DD-RSH-CAM gives a substitutional Mg impurity at the Sr site (MgSr) in cubic SrTiO₃ (remark: the carriers may be the host's own; a charge may not be stable) a (0/2+) transition level above the valence band of 1.27 eV and a (0/2+) transition level below the conduction band of 2.99 eV.
r2SCAN with HSE06 band edges predicts that a substitutional Pd impurity at the Si site (PdSi) in α-quartz SiO₂ [P3₂21] (remark: not converged with the cell's size; less sure for a partly filled d or f shell; a charge may not be stable; the carriers may be the host's own; the host's gap may be too narrow) has a (+/2+) double donor level above the valence band of 0.13 eV and a (+/2+) double donor level below the conduction band of 7.67 eV.
hybrid DFT (HSE06) predicts that a substitutional Li impurity at the Zn site adjacent to a substitutional Al impurity at the Zn site (LiZn–AlZn) in InGaZnO₄ [P2/m] (ordered cations, ground-state configuration in each charge state) (remark: not checked against measurements) has a (0/+) donor level above the valence band of 0.27 eV, a pressure dependence of the (+1/0) level above EV, d(ET − EV)/dP of -27 meV/GPa and a rate of change with pressure of EC − ET for the (+1/0) level of 50 meV/GPa.
DFT (r2SCAN) gives interstitial H next to interstitial H in Si2N2O [Cmc21] (in its lowest form at each charge) (remark: the pair may not be bound; not checked against measurements) a (0/2+) transition level above the valence band of 1.03 eV, a pressure dependence of the (+2/0) level above EV, d(ET − EV)/dP of 39 meV/GPa and a rate of change with pressure of EC − ET for the (+2/0) level of 27 meV/GPa.
hybrid DFT (HSE06) gives the Ar interstitial (Arᵢ) in monoclinic ZrO₂ [P2₁/c] (remark: the carriers may be the host's own; a lower state may be missing; the host's gap may be too narrow; this method missed its lab check) a (0/2+) transition level above the valence band of 1.75 eV, a (0/2+) transition level below the conduction band of 3.52 eV, a (-/0) acceptor level above the valence band of 4.96 eV and a (-/0) acceptor level below the conduction band of 0.31 eV.
dielectric-dependent range-separated hybrid r2SCAN predicts that an H atom at an interstitial site inside a suspended 1T-PtSe₂ monolayer (remark: such values missed their lab check) has a (-/0) acceptor level above the valence band of 1.65 eV, a (-/0) acceptor level below the conduction band of 0.82 eV and an absolute (0/-1) transition level (vacuum level = 0) of -4.79 eV.
r2SCAN with HSE06 band edges gives a substitutional Cl impurity at the O site (ClO) in zircon (ZrSiO₄) (remark: the host's gap may be too narrow; the carriers probably lie mostly on the host's atoms; this method missed its lab check) a (-/+) transition level above the valence band of 5.00 eV and a (-/+) transition level below the conduction band of 1.45 eV.
hybrid DFT (HSE06) gives interstitial Au in wurtzite GaN [P63mc] (in its lowest form at each charge) (remark: not checked against measurements) a (+/2+) double donor level above the valence band of 0.04 eV, a pressure dependence of the (+2/+1) level above EV, d(ET − EV)/dP of -11 meV/GPa and a rate of change with pressure of EC − ET for the (+2/+1) level of 49 meV/GPa.
rev-vdW-DF2 predicts that I substituting for Se in free-standing monolayer 2H-WSe₂ (remark: such values missed their lab check) has a (0/+) donor level above the valence band of 0.99 eV, a (0/+) donor level below the conduction band of 0.60 eV, an absolute (+1/0) transition level (vacuum level = 0) of -4.32 eV, a (-/0) acceptor level above the valence band of 1.76 eV, a (-/0) acceptor level below the conduction band of -0.16 eV and an absolute (0/-1) transition level (vacuum level = 0) of -3.56 eV.
HSE06 on r2SCAN geometries gives interstitial Al in amorphous Zn₂SiO₄ (mean over the most stable site of each cell) (remark: not checked against measurements; a learned potential made the glass; charge or spin leaves the guest in some cells; a charge between them is left out, as it didn't stay on the guest) a (+/3+) transition level above the valence band of 3.18 eV.
DFT (r2SCAN) gives the Cu interstitial adjacent to a substitutional N impurity at the O site (Cuᵢ–N_O) in baddeleyite-type HfO₂ (lowest-energy configuration for each charge state) (remark: its two charges lie on unlike sites or axes; not checked against measurements) a (0/+) donor level above the valence band of 1.52 eV, a pressure dependence of the (+1/0) level above EV, d(ET − EV)/dP of 3 meV/GPa and a rate of change with pressure of EC − ET for the (+1/0) level of 2 meV/GPa.
DFT (r2SCAN) predicts that the vanadium interstitial in zinc-blende SiGe [F-43m] (atomically ordered alloy, net magnetization 3 μB/cell (q = +2), 4 μB/cell (q = +1)) (remark: this method missed its lab check) has a (+/2+) double donor level above the valence band of 0.25 eV and a (+/2+) double donor level below the conduction band of 0.53 eV.
hybrid DFT (HSE06) gives a substitutional O atom (OGe) in diamond-cubic Ge (lowest-energy configuration for each charge state) a (2-/-) double acceptor level above the valence band of 0.59 eV, a pressure dependence of the (-1/-2) level above EV, d(ET − EV)/dP of 20 meV/GPa and a rate of change with pressure of EC − ET for the (-1/-2) level of 31 meV/GPa.
r2SCAN+rVV10 with HSE06 band edges + a hydrogenic model with r2SCAN's band mass predicts that a substitutional S impurity at the P site (SP) in In₄AsP₃ [P-43m] (atomically ordered alloy) (remark: this method missed its lab check) has a (0/+) donor level above the valence band of 1.14 eV and a (0/+) donor level below the conduction band of 0.01 eV.
r2SCAN with HSE06 band edges gives a substitutional Pt impurity at the Ti site (PtTi) in rutile TiO₂ [P4₂/mnm] (remark: spin-orbit coupling matters here, and is left out; less sure for a partly filled d or f shell; a charge may not be stable; the host's gap is unsure) a (2-/-) double acceptor level above the valence band of 2.88 eV and a (2-/-) double acceptor level below the conduction band of 0.50 eV.
hybrid DFT (HSE06) predicts that the F interstitial (Fᵢ) in Pb₂ZrTiO₆ [R3m] (remark: a lower state may be missing; the guest may have taken a host atom's site; the host's gap is unsure; this method missed its lab check) has a (-/+) transition level above the valence band of 1.45 eV and a (-/+) transition level below the conduction band of 2.48 eV.
DD-r2SCAN gives a substitutional Be impurity at the Si site (BeSi) in 4H-SiC (lowest-energy configuration for each charge state) (remark: the spin is unsure; not checked against measurements) a (-/0) acceptor level above the valence band of 0.56 eV, a pressure dependence of the (0/-1) level above EV, d(ET − EV)/dP of 1 meV/GPa and a rate of change with pressure of EC − ET for the (0/-1) level of 2 meV/GPa. When SiC (6H, P63mc) is measured, the defect level above the valence band is 0.6 eV (for Be, acceptor, deep Be centres with adjacent C vacancy).
rev-vdW-DF2 predicts that 2V_S (adjacent, same sublayer) in free-standing monolayer 1T-PtS₂ (remark: an unsure charge correction; such values missed their lab check) has a (+/2+) double donor level above the valence band of -0.65 eV, a (+/2+) double donor level below the conduction band of 2.41 eV and an absolute (+2/+1) transition level (vacuum level = 0) of -7.21 eV.
hybrid DFT (HSE06) gives the Cu interstitial (Cuᵢ) in bixbyite Y₂O₃ (remark: a lower state may be missing; the carriers may be the host's own; less sure for a partly filled d or f shell; a charge may not be stable; the host's gap may be too narrow; this method missed its lab check) a (2+/3+) triple donor level above the valence band of 0.29 eV and a (2+/3+) triple donor level below the conduction band of 5.37 eV.
DD-r2SCAN predicts that the Na interstitial adjacent to a substitutional Pt atom (Naᵢ–Pt_Si) in c-Si (net magnetization 1 μB (q = 0), 0 μB (q = -1)) (remark: the spin is unsure) has a (-/0) acceptor level above the valence band of 0.90 eV and a (-/0) acceptor level below the conduction band of 0.25 eV.
hybrid DFT (HSE06) gives interstitial Al in 2H-WS2 [P63/mmc] (remark: a lower state may be missing; this method missed its lab check) a (+/2+) double donor level above the valence band of 0.36 eV and a (+/2+) double donor level below the conduction band of 1.23 eV.
hybrid DFT (HSE06) predicts that the P interstitial (Pᵢ) in ScAl₇N₈ [Cm] (atomically ordered alloy) (remark: a lower state may be missing; the guest may have taken a host atom's site; an unsure finite-size correction; the host's gap may be too narrow; this method missed its lab check) has a (3+/5+) transition level above the valence band of 1.33 eV and a (3+/5+) transition level below the conduction band of 4.05 eV.
DD-RSH-CAM predicts that the Zn interstitial (Znᵢ) in alpha-Si₃N₄ [P31c] (remark: a lower state may be missing; this method missed its lab check) has a (+/2+) double donor level above the valence band of 3.54 eV, a (+/2+) double donor level below the conduction band of 3.72 eV, a (0/+) donor level above the valence band of 4.27 eV and a (0/+) donor level below the conduction band of 2.98 eV.
hybrid DFT (HSE06) gives an O interstitial adjacent to an O interstitial (Oᵢ–Oᵢ) in α-Al₂O₃ (lowest-energy configuration for each charge state) (remark: not checked against measurements) a (0/+) donor level above the valence band of 1.41 eV, a pressure dependence of the (+1/0) level above EV, d(ET − EV)/dP of 31 meV/GPa and a rate of change with pressure of EC − ET for the (+1/0) level of 21 meV/GPa.